α-cristobalite SiO2(101) with 4.9 single silanols per nm², reaction O-H* + VO(OiPr)3 → O-V(OH)(OiPr)3* (addition across a double bond), 1.63 nm² cell
functional: rev-vdW-DF2//r²SCAN+rVV10
remark: not checked against measurements
activation barrier (from the adsorbed state): 1.07 eV
transition-state energy (relative to the separated reactants): -0.14 eV
reverse barrier: 0.39 eV
overall barrier (largest rise from any state to a later one): 1.07 eV